Simulation summary

We ran r2SCAN+SOC on the orthorhombic RhSn4 (110) surface (space group No. 68) (thickness t = 11.1 Å) and found that its density of states within about 0.2 eV of the Fermi level is 0.373 states/eV per atom.
We ran SevenNet-l3i5 (machine-learned potential) on trigonal BiGaTeO6 (space group No. 149) and found that its elastic constant C44 is 62.18 GPa, its Poisson's ratio (Hill average) is 0.306, its longitudinal speed of sound in a polycrystal is 5.383 km/s, its transverse speed of sound in a polycrystal is 2.848 km/s and its elastic Debye temperature is 400.3 K.
When the tetragonal Zr2Pt2GaBi (110) surface (space group No. 122) (thickness t = 6.7 Å) is calculated with r2SCAN, the work function is 4.01 eV.
We ran HSE06 on trigonal AuCu5Sn4Bi2 (space group No. 156) and found that its density of states within about 0.4 eV of the Fermi level is 0.351 states/eV per atom.
We ran r2SCAN on the tetragonal La5As4S (110) surface (space group No. 139) (thickness t = 9.1 Å) and found that its density of states within about 0.2 eV of the Fermi level is 0.284 states/eV per atom.
When a substitutional P impurity at the S site (next to 6 Hf) in hexagonal HfZrCS (space group No. 187) (sublattice concentration 1/8) is calculated with HSE06, the substitution energy is 0.72 eV.
We ran HSE06 on the tetragonal Co5GaAl4 (110) surface (space group No. 123) (thickness t = 8.0 Å) and found that its work function is 4.71 eV.
We ran MACE-MPA-0 (machine-learned potential) on a neutral Cr antisite on the Ta site in tetragonal Ta2CrPd9 (space group No. 123) (vs. pure elements, 24 atoms/cell) and found that its defect formation energy is 0.75 eV.
When orthorhombic Fe5NiAl6 (space group No. 65) is calculated with PBEsol, the bulk modulus is 188 GPa.
When a neutral Zn monovacancy (site 3 of 4) in orthorhombic Zn7Se6Te (space group No. 44) (vs. pure elements, 28 atoms/cell) is calculated with r2SCAN+rVV10, the defect formation energy is 2.80 eV.
When rhombohedral Sc2Zr3Zn2 (space group No. 160) is calculated with r2SCAN, the volume is 20.7 Å³ per atom.
When a substitutional Pd impurity at the Pt site in rhombohedral RhPt3Al4 (space group No. 146) (sublattice concentration 1/12) is calculated with r2SCAN+SOC (remark: doubtful: it includes the strain energy of another functional's geometry), the substitution energy is 0.22 eV.